First-principles data

## ordered Nb0.5Ta0.5Ge (#123)
DFT-PBE results
Debye temperature from elastic constants: 311.1 K

## NaPdSi2 (#63)
optB88-vdW results
average volume per atom: 18.6 A^3/atom

## Ta2GeTe (#44), +3% (010) biaxial strain
DFT-PBE results
average volume per atom: 20.4 A^3/atom

## lead(II) oxide (#64)
rev-vdW-DF2 results
calculated energy band gap: 1.69 eV
measured: PbO (litharge (α, tetragonal), P4/nmm): band gap = 1.9 eV

## Sn2Ge5Pb (#156)
MS2 results
E_form: 0.17 eV atom⁻¹

## ordered Ge0.5Si0.5O2 (#65), cell parameters taken from SnSiO4
WC results
calculated energy band gap: 1.08 eV

## TaMoW2CN3 (#156)
DFT-PBE results
E_form: -0.41 eV atom⁻¹

## ordered W0.5Mo0.5S1.5Se0.5 (#8), +1.5% (100) biaxial strain
HSE06@PBE results
calculated direct band gap: 1.919 eV